{"compound": "gas-phase dissociation Hf(NEt2)2 → Hf(NEt2) + NEt2", "method": "ωB97M-V//ωB97X-D3(BJ)", "remark": "not checked against measurements", "BDE at 0 K [eV]": 3.73}
{"compound": "the gas-phase dissociation CH3CHF → CH3CH + F", "system": "parent molecule: 1-fluoroethyl radical", "method": "ωB97M-V//ωB97X-D3(BJ)", "remark": "not checked against measurements; a ground state's spin is unsure", "BDE at 0 K [eV]": 5.24}
{"compound": "gas-phase dissociation CH2tBu → CH3C(CH)(CH3)2 + H", "system": "parent molecule: neopentyl radical", "method": "B2GP-PLYP-D3(BJ)//ωB97X-D3(BJ)", "remark": "not checked against measurements; a ground state's spin is unsure", "BDE at 0 K [eV]": 4.56}
{"compound": "gas-phase dissociation MoCpH2 → MoH2 + Cp", "method": "PBE0-D3(BJ)//ωB97X-D3(BJ)", "remark": "not checked against measurements", "BDE at 0 K [eV]": 3.36}
{"compound": "reaction PtOCl(g) → PtO(g) + Cl(g)", "method": "CCSD(T)//ωB97X-D3(BJ)", "remark": "not checked against measurements; some of this molecule's thresholds have a large triples correction; a ground state's spin is unsure", "BDE at 0 K [eV]": 3.30}
{"compound": "reaction MoOF2(g) → MoOF(g) + F(g)", "method": "r2SCAN-D4//ωB97X-D3(BJ)", "remark": "not checked against measurements", "BDE at 0 K [eV]": 5.61}
{"compound": "reaction CoS2(g) → CoS(g) + S(g)", "method": "B2GP-PLYP-D3(BJ)//ωB97X-D3(BJ)", "remark": "not checked against measurements; a ground state's spin is unsure", "BDE at 0 K [eV]": 2.55}
{"compound": "the gas-phase dissociation SnH2(OMe) → SnH(OMe) + H", "method": "r2SCAN-D4//ωB97X-D3(BJ)", "remark": "not checked against measurements", "BDE at 0 K [eV]": 1.59}